Calculated properties

formula, space group, system, theory, ionization potential [eV]
AuCaSb, No. 186, "(112̄0) slab, 9.3 Å thick film", TASK, 3.26
ZnAcAsO, No. 129, "(100) slab, 6.2 Å thick film", r²SCAN, 3.55
TiSiC₂, No. 156, "(112̄0) slab, 8.1 Å thick film", r²SCAN, 4.41
CoAsS, No. 29, "(010) slab, 11.0 Å thick film", r²SCAN+rVV10, 5.12
HfGa₂CdO₆, No. 164, "(112̄0) slab, 3.4 Å thick film", PBEsol, 6.70
MgNiO3, Pnma, "(001) surface, 7.3 Å film", HSE06, 7.15
Hg₄MgSTe₄, No. 44, "(010) slab, 9.1 Å thick film", mBEEF, 5.26
Cs₂GeI₄, No. 139, "(100) slab, 5.8 Å thick film", PBEsol, 4.85
HfTiSi2O8, Immm, "(010) surface, 9.4 Å film", r²SCAN, 7.80
Cu2SiSe3, Cmc21, "(100) surface, 5.7 Å film", PBEsol, 4.91
ordered CdS₀.₄Se₀.₆, No. 5, "(100) slab, 18.9 Å thick film", sX-LDA, 6.33
V₂CaO₆, No. 15, "(001) slab, 5.6 Å thick film", r²SCAN+D3(BJ), 8.62
KGeF3, P21/m, "(010) surface, 11.2 Å film", sX-LDA, 6.84
CeTi2O6, P-31m, "(11-20) surface, 10.1 Å film", HSE12, 8.46
Fr₄OCl₂, -, "(100)-oriented film, about 14 Å thick, orientation given in the ordered crystal's axes, with rubidium in place of the outermost francium", PBEsol, 2.19
Bi₂CaO₄, No. 12, "(001) slab, 12.2 Å thick film", vdW-DF3-opt2, 5.82